Crystal; Symmetry; Method; Result
ScTi2N3; Immm; DFT-r2SCAN; "density 5.05 g/cm³; energy above competing phases 18 meV/atom; cohesive energy 6.63 eV/atom; states at Fermi level 0.34 per eV per atom"
Ba6ZrO8; Fm-3m; DFT-r2SCAN; "density 5.54 g/cm³; energy above competing phases 57 meV/atom; cohesive energy 5.70 eV/atom"